Calculated properties

Within vdW-DF2, monoclinic InAg3Sr2 in Cm (at 3 GPa) is found to have a N(E) within ~0.2 eV of E_F of 0.612 states/eV per atom.